Computed values

crystal & functional & remark & 0 K thermochemical limit for the reaction [eV] \\
\hline
electron-impact fragmentation of LuI3 gas into the cation LuI2⁺ and the atomic anion I⁻ & B2GP-PLYP-D3(BJ)//ωB97X-D3(BJ) & not checked against measurements & 7.68 \\